DFT-r2SCAN run on Ir in R-3m finished: density of states within about 0.2 eV of the Fermi energy = 1.039 states/eV per atom, mean carrier speed at the Fermi energy = 5.502 10⁵ m/s, shear modulus (VRH average) = 184.4 GPa, Hill-averaged Young's modulus = 475.6 GPa, structural energy difference ΔE relative to the fcc phase = 60.57 meV atom⁻¹, isotropic Poisson ratio (VRH) = 0.289; vs lab value: Ir (Fm-3m): Poisson's ratio = 0.26; Ir (fcc, Fm-3m): shear modulus = 220 GPa, Young's modulus = 527 GPa (293 K, dynamic)
DFT-PBEsol run on rock-salt SnAs in Fm-3m, P = 2 GPa finished: density of states within about 0.2 eV of the Fermi energy = 0.304 states/eV per atom, mean carrier speed at the Fermi energy = 15.37 10⁵ m/s, shear modulus (VRH average) = 37.46 GPa, Hill-averaged Young's modulus = 97.72 GPa, C11 = 182.8 GPa, C12 = 33.48 GPa
r²SCAN+D3(BJ) run on 2H-TaSe2 in P63/mmc, +1.6% uniaxial strain along [1-100], other dimensions held finished: density of states within about 0.2 eV of the Fermi energy = 0.791 states/eV per atom, total energy per atom referenced to zero strain = 2.901 meV atom⁻¹, uniaxial stress σ (positive in tension) = 2.596 GPa
HISS run on Nb3Rh in Fm-3m finished: density of states within about 0.2 eV of the Fermi energy = 0.439 states/eV per atom, mean carrier speed at the Fermi energy = 4.127 10⁵ m/s
DFT-HSE06 run on BaIn2O2 in I4_1/amd finished: density of states within about 0.2 eV of the Fermi energy = 0.470 states/eV per atom
LDA (VWN) run on HfAs2 in P4/nmm finished: density of states within about 0.2 eV of the Fermi energy = 0.306 states/eV per atom
r²SCAN+D3(BJ)-ATM run on TiVMo2O6 in R3, +1.2% biaxial strain in the (0001) plane (remark: doubtful) finished: density of states within about 0.2 eV of the Fermi energy = 0.182 states/eV per atom, spin polarization near EF = -89.62 %, largest on-site spin moment = 1.731 μB, total energy per atom referenced to zero strain = 1.522 meV atom⁻¹, mean in-plane normal stress in the tension-positive convention = 2.127 GPa
DFT-r2SCAN run on YAu2Si2 in I4/mmm finished: density of states within about 0.2 eV of the Fermi energy = 0.228 states/eV per atom
r²SCAN+SOC run on L12 FePt3 (remark: not the ground state) finished: density of states within about 0.2 eV of the Fermi energy = 0.760 states/eV per atom, largest on-site spin moment = 3.498 μB, maximum absolute m_orb over all atomic sites = 0.073 μB; vs lab value: ordered moment = 3.3 μB (Cu3Au type, for Fe, 0 K, saturation moment)
DFT-HSE06 run on Sb3S2 in R-3m finished: density of states within about 0.2 eV of the Fermi energy = 0.482 states/eV per atom
DFT (LDA) run on Mo3As in Pm-3n, in the Nb3As lattice (remark: doubtful) finished: density of states within about 0.2 eV of the Fermi energy = 0.796 states/eV per atom
DFT-PBEsol run on Ga3AlAsSb3 in P3m1, under uniaxial strain of -3% in the [11-20] direction finished: density of states within about 0.2 eV of the Fermi energy = 0.034 states/eV per atom, total energy per atom referenced to zero strain = 6.717 meV atom⁻¹, uniaxial stress σ (positive in tension) = -2.705 GPa
DFT-PBEsol run on PtCoO2 in R-3m, +2.25% shear strain between [0001] and [11-20] finished: density of states within about 0.2 eV of the Fermi energy = 0.178 states/eV per atom, mean carrier speed at the Fermi energy = 6.233 10⁵ m/s, polarization-averaged intraband plasma energy = 4.583 eV, ρ × λ (directional average) = 21.41 10⁻¹⁶ Ω m², total energy per atom referenced to zero strain = 1.349 meV atom⁻¹, shear stress = 1.903 GPa
HISS run on CaAg4P2 in Cmmm finished: density of states within about 0.2 eV of the Fermi energy = 0.175 states/eV per atom
HISS+SOC run on AuCu5 in P-62m, on the lattice of AuZn5 finished: density of states within about 0.2 eV of the Fermi energy = 0.242 states/eV per atom
DFT (LDA) run on NbNiSi in P6_3mc finished: density of states within about 0.2 eV of the Fermi energy = 0.604 states/eV per atom
HSEsol run on ordered Ge0.5Si1.5C3 in Cm, P = 10 GPa finished: density of states within about 0.2 eV of the Fermi energy = 0.106 states/eV per atom
r²SCAN+D3(BJ) run on VWSe3Te in P3m1, in the TaWSe3Te lattice finished: density of states within about 0.2 eV of the Fermi energy = 0.100 states/eV per atom, spin polarization near EF = 5.72 %, largest on-site spin moment = 1.108 μB
HISS+SOC run on ZrMoN2 in Pmmn, in the ZrTiN2 lattice finished: density of states within about 0.2 eV of the Fermi energy = 0.400 states/eV per atom
DFT-r2SCAN run on Zr3Rh2NiGa3 in P-62m finished: density of states within about 0.2 eV of the Fermi energy = 0.511 states/eV per atom
DFT-PBEsol run on BaHgIn3 in I-4m2 finished: density of states within about 0.2 eV of the Fermi energy = 0.381 states/eV per atom, shear modulus (VRH average) = 13.20 GPa, Hill-averaged Young's modulus = 35.82 GPa, C11 = 57.39 GPa, C12 = 25.06 GPa, C13 = 37.86 GPa
OFR2 run on Cu3Au-type MnPt3 finished: density of states within about 0.2 eV of the Fermi energy = 0.756 states/eV per atom, mean carrier speed at the Fermi energy = 4.178 10⁵ m/s, spin polarization near EF = 21.46 %, largest on-site spin moment = 3.844 μB; vs lab value: ordered moment = 3.6 μB (Cu3Au type, for Mn, 77 K, neutron diffraction and magnetization)
vdW-DF3-opt1 run on NbPtZn in P-6m2 finished: density of states within about 0.2 eV of the Fermi energy = 0.421 states/eV per atom, mean carrier speed at the Fermi energy = 5.651 10⁵ m/s
r²SCAN+SOC run on Ti6PdSn in Pm-3 finished: density of states within about 0.2 eV of the Fermi energy = 1.042 states/eV per atom
WC run on ordered Mg0.5Zn0.5Rh in Fm-3m, in the MgRh2Si lattice finished: density of states within about 0.2 eV of the Fermi energy = 0.743 states/eV per atom, mean carrier speed at the Fermi energy = 4.944 10⁵ m/s
DFT-r2SCAN run on RuNiGaMg in Pmmm finished: density of states within about 0.2 eV of the Fermi energy = 0.404 states/eV per atom, mean carrier speed at the Fermi energy = 4.941 10⁵ m/s, polarization-averaged intraband plasma energy = 4.920 eV, ρ × λ (directional average) = 12.64 10⁻¹⁶ Ω m²
DFT-HSE06 run on TiCuZnIn in F-43m (remark: doubtful: the average over energy may be far from the value at the Fermi level itself, and can even change the other way) finished: density of states within about 0.2 eV of the Fermi energy = 0.433 states/eV per atom
r²SCAN+D3(BJ) run on MgRuPdIn in F-43m, -1.6% biaxial strain in the (111) plane finished: density of states within about 0.2 eV of the Fermi energy = 0.376 states/eV per atom, mean carrier speed at the Fermi energy = 6.197 10⁵ m/s, total energy per atom referenced to zero strain = 8.158 meV atom⁻¹, mean in-plane normal stress in the tension-positive convention = -5.312 GPa
DFT-HSE06 run on SnGe2C5 in R3m finished: density of states within about 0.2 eV of the Fermi energy = 0.047 states/eV per atom
HSE12 run on BaCuAs2 in Cmcm, -1.5% (001) biaxial strain, out-of-plane dimension fixed finished: density of states within about 0.2 eV of the Fermi energy = 0.202 states/eV per atom
MS0 run on La2ZnSi in Fm-3m, on the lattice of La2AgSi finished: density of states within about 0.2 eV of the Fermi energy = 0.622 states/eV per atom, mean carrier speed at the Fermi energy = 4.057 10⁵ m/s
DFT-HSE06 run on TiAs in P6_3/mmc, uniaxial [11-20] strain of +4.5%, laterally clamped finished: density of states within about 0.2 eV of the Fermi energy = 0.340 states/eV per atom, total energy per atom referenced to zero strain = 19.87 meV atom⁻¹, uniaxial stress σ (positive in tension) = 8.372 GPa